First-principles data

We ran rVV10 on SiP [C2/m] (+3% uniaxial strain along [010]) and found that its strain energy per atom is 7.928 meV atom⁻¹ and its σ_uniaxial (tensile > 0) is 3.953 GPa. When Ni2 O4 Si1 [Fd-3m, No. 227] ((110) in-plane biaxial strain of +1.6%) is calculated with SevenNet-0 (machine-learned potential), the strain energy per atom is 4.462 meV atom⁻¹ and the average in-plane stress (tensile positive) is 4.641 GPa. When cinnabar (HgS) (+2.25% shear, axes [0001] and [1-100]) is calculated with rVV10, the strain energy per atom is 0.716 meV atom⁻¹ and the τ_shear is 0.409 GPa. We ran PET-OMAD-S+D3(BJ) (machine-learned potential) on Ba1 O6 S1 Se1 [R3, No. 146] (+1.6% biaxial (0001) strain at constant perpendicular cell length) and found that its strain energy per atom is 2.242 meV atom⁻¹ and its average in-plane stress (tensile positive) is 0.987 GPa. When zincblende Si0.5Ge0.5 [F-43m, No. 216] (+1% strain along the [110] axis, no transverse cell relaxation) is calculated with PBEsol, the strain energy per atom is 1.044 meV atom⁻¹ and the σ_uniaxial (tensile > 0) is 1.586 GPa. When Co4 Ge4 Nb1 Ta3 [P-43m, No. 215] (uniaxially strained by +1% along [110]) is calculated with PBEsol, the strain energy per atom is 1.302 meV atom⁻¹ and the σ_uniaxial (tensile > 0) is 2.788 GPa. We ran PET-MAD-S 1.6+D3(BJ) (machine-learned potential) on ZnTe [F-43m] (+2.25% shear strain between [001] and [110]) and found that its strain energy per atom is 1.453 meV atom⁻¹ and its τ_shear is 0.742 GPa. We ran PBEsol on C1 N1 [Pnnm, No. 58] (uniaxially strained by +1% along [010]) and found that its strain energy per atom is 0.871 meV atom⁻¹ and its σ_uniaxial (tensile > 0) is 4.522 GPa. We ran GFN1-xTB (tight binding) on WZ InP (uniaxially strained by -1.6% along [11-20]) and found that its strain energy per atom is 1.610 meV atom⁻¹ and its σ_uniaxial (tensile > 0) is -1.203 GPa. We ran LDA on 2H-WTe2 [P63/mmc] (+1.6% biaxial strain in the (0001) plane) and found that its strain energy per atom is 6.797 meV atom⁻¹ and its average in-plane stress (tensile positive) is 2.779 GPa. We ran PET-MAD-S 1.6 (machine-learned potential) on ordered AlP0.75Sb0.25 [R3m, No. 160] (uniaxially strained by +2.4% along [0001]) and found that its strain energy per atom is 4.970 meV atom⁻¹ and its σ_uniaxial (tensile > 0) is 3.011 GPa. We ran WC on Ag1 Ga1 Ge1 Se4 [I-4, No. 82] (uniaxially strained by +2.4% along [100]) and found that its strain energy per atom is 1.319 meV atom⁻¹ and its σ_uniaxial (tensile > 0) is 0.788 GPa.